First-principles data

trigonal Ge$_{5}$Si [P3m1, No. 156] | PET-OMat-S (machine-learned potential) | ΔE$_{f}$: 0.01 eV/atom
monoclinic SnGeSb$_{2}$Se$_{2}$Te$_{3}$ [Cm, No. 8], (010) slab, 5.9 Å film | rSCAN | EA: 3.71 eV